r2SCAN run on Y3Cu2Al (space group P4/mmm), (110) surface, 9.7 Å film finished: calculated band-gap energy = 0.0 eV
PBEsol run on Ir4CuAl5 (space group P4/mmm), (110) surface, 4.2 Å film finished: electron work function = 5.0 eV
vdW-DF2 run on IrPd2Sn4 (space group R-3m), (10-11) surface, 10.8 Å film finished: electron work function = 4.6 eV
GAM run on Sc4SiTe3 (space group I4/mmm), (100) surface, 5.7 Å film finished: calculated band-gap energy = 0.0 eV
PET-OMAD-S (machine-learned potential) run on monoclinic HfSc₈Ge₃N₃ (space group Cm), long dopant–dopant distance finished: pair interaction energy (negative = attractive) = 0.071 eV
vdW-DF-cx run on monoclinic Ta-Nb-W compound TaNb₂W₈ (001) surface (space group C2/m), 6.9 Å thin film (remark: doubtful: it includes the strain energy of another functional's geometry) finished: E_surf = 4.1 J/m2
r2SCAN run on tetragonal nickel gallium antimonide Ni₅Ga₂Sb (100) surface (space group I4/mmm), 7.5 Å thin film finished: electron work function = 4.6 eV
AK13 run on HgMg2Se2Te (space group P3m1) finished: calculated band-gap energy = 1.7 eV